{"compound": "CuPd3Au2Sn8", "space_group": "#6", "method": "PET-OMat-S (machine-learned potential)", "E_f [eV per atom]": -0.3}
{"compound": "SnSiO4", "space_group": "#149", "system": "P312 atomic arrangement with 12% mixed pairs", "method": "r2SCAN meta-GGA", "E_f [eV per atom]": -2.2}
{"compound": "Ca2USb2O10", "space_group": "#12", "method": "HSE06 hybrid DFT", "E_f [eV per atom]": -2.3}
{"compound": "NbIr2", "space_group": "Fd-3m", "method": "HSE06 hybrid DFT", "E_f [eV per atom]": -0.3}
{"compound": "Mg4In3Sn", "space_group": "#123", "method": "TPSS", "E_f [eV per atom]": -0.1}
{"compound": "Nb2WReS8", "space_group": "#6", "method": "PET-OMat-S (machine-learned potential)", "remark": "doubtful: it includes the strain energy of another functional's geometry", "E_f [eV per atom]": -0.9}
{"compound": "HgS", "space_group": "#152", "method": "DFT-LDA", "E_f [eV per atom]": -0.3, "experimental value": "formation enthalpy -58.2 kJ/mol (298 K, red form)"}
{"compound": "Ag2SiSe3", "space_group": "#36", "method": "HSE06 hybrid DFT", "E_f [eV per atom]": -0.4}